When CaLaMnRuO6 [Pc] is calculated with HSE06, the size of the largest magnetic moment inside any manganese atomic sphere is 4.04 Bohr magnetons and the size of the largest magnetic moment inside any ruthenium atomic sphere is 1.52 Bohr magnetons.
When rubidium vanadium fluoride (Rb2VF4) [I4/mmm] is calculated with HSE06, the size of the largest magnetic moment inside any vanadium atomic sphere is 2.28 Bohr magnetons.
We ran HSE06 on silver manganese iodide (AgMn2I6) [P-31m] and found that its size of the largest magnetic moment inside any manganese atomic sphere is 4.53 Bohr magnetons.
When Yb2Cu(BO3)2 [C2/m] is calculated with HSE06, the size of the largest magnetic moment inside any ytterbium atomic sphere is 0.50 Bohr magnetons.
When CoFe3Cr2(PO4)6 [R3] is calculated with HSE06, the size of the largest magnetic moment inside any iron atomic sphere is 4.01 Bohr magnetons, the size of the largest magnetic moment inside any cobalt atomic sphere is 3.10 Bohr magnetons, the size of the largest magnetic moment inside any chromium atomic sphere is 2.54 Bohr magnetons and the size of the largest magnetic moment inside any oxygen atomic sphere is 0.11 Bohr magnetons.
When rubidium sodium zinc fluoride (Rb4NaZn3F12) [Im-3m] is calculated with HSE06, the size of the largest magnetic moment inside any zinc atomic sphere is 0.10 Bohr magnetons.
We ran HSE06 on Na5Ce3O8 [R-3m] and found that its size of the largest magnetic moment inside any cerium atomic sphere is 0.75 Bohr magnetons.
We ran HSE06 on rubidium chromium tin bromide (Rb2CrSnBr6) [I4/mmm] and found that its size of the largest magnetic moment inside any chromium atomic sphere is 3.56 Bohr magnetons.
We ran HSE06 on sodium scandium molybdenum oxide (Na3Sc3MoO8) [C2/m] and found that its size of the largest magnetic moment inside any molybdenum atomic sphere is 1.08 Bohr magnetons.
When radium manganese thorium oxide (Ra2MnThO6) [Fm-3m] is calculated with HSE06, the size of the largest magnetic moment inside any manganese atomic sphere is 2.74 Bohr magnetons.
We ran HSE06 on AgPbH2Cl8 [P-1] and found that its size of the largest magnetic moment inside any silver atomic sphere is 0.42 Bohr magnetons and its size of the largest magnetic moment inside any chlorine atomic sphere is 0.12 Bohr magnetons.
We ran HSE06 on Fe3O2F4 [Cmmm] and found that its size of the largest magnetic moment inside any iron atomic sphere is 4.07 Bohr magnetons and its size of the largest magnetic moment inside any oxygen atomic sphere is 0.25 Bohr magnetons.